Calculated properties

Calculations on a Br atom (in Br3Si; bonded to Si) of reacted SiBr4 (split into Br3Si (on Ti) and Br (on Ti)) on clean TiN(100) (coverage 0.86 per nm²) with r2SCAN on r2SCAN+rVV10 geometries (remark: other products may be lower) yield a Br Bader charge (ground state) of -0.66 e.
With r2SCAN, we obtain for diffusion of interstitial Br in Ti5Si3 [No. 193] (at the highest saddle for diffusion along [001], Br next to 3 Ti) a Bader charge on Br of -0.94 e and a Bader atomic volume of bromine of 20.8 Å3.